CsCl-type ZrOs, (110) surface plane, film 13.9 angstroms in thickness by PET-MAD-S 1.6 (machine-learned potential) => surface energy per unit area 2.60 J/m^2
Al3 Ti1 (Cmmm, no. 65) by rev-vdW-DF2 => electronic density of states near the Fermi level (within about 0.4 eV) 0.561 states/eV per atom